{"formula": "Sr₃MnGe₂O₉", "sg": "P3̄m1, No. 164", "xc": "hybrid DFT (HSE06)", "calculated minimum direct band gap [eV]": 2.41}
{"formula": "RbHfReN₄", "sg": "R3̄m, No. 166", "case": "(0001) surface plane", "xc": "r2SCAN+rVV10", "specific surface energy [J m⁻²]": 0.22}